First-principles data

tetragonal Pt₄Pd₄Zn (space group I4/mmm, No. 139), (110) slab, t_film = 5.8 Å by WC => electronic density of states near the Fermi level (within about 0.2 eV) 1.386 states/eV per atom
Hf2Ni2AlSb (space group I-42d) by r2SCAN => a 5.984 Å, lattice constant c 11.97 Å, mass per unit volume 9.657 g/cc, nearest-neighbor distance averaged over all atoms 2.554 Å, shortest interatomic distance 2.536 Å
PtNiAgAl3 (space group P3m1) by r2SCAN => formation energy from the elements -0.43 eV/atom
hexagonal LaHfGe₃ (space group P6₃/mmc, No. 194) by PET-MAD-S 1.6 (machine-learned potential) => lowest zone-center optical phonon frequency (negative if imaginary) 67.05 cm-1
hexagonal YAlSi (space group P6̄2m, No. 189), (101̄0) slab, t_film = 6.0 Å by PBEsol => surface energy γ 1.31 J/m^2
orthorhombic BaTiO₃ (space group C222₁, No. 20), Sc-for-Ti substitution (site 2 of 2), site fraction 1/6 by vdW-DF-C09 (remark: doubtful: it includes the strain energy of another functional's geometry) => substitution energy E_sub 1.89 eV
orthorhombic Co₃Ni (space group Pmmn, No. 59) by MACE-MPA-0 (machine-learned potential) => incompressibility 213 GPa
orthorhombic Co₂Ge (space group Pnma, No. 62), (100) slab, t_film = 7.4 Å by r2SCAN => vacuum work function 4.53 eV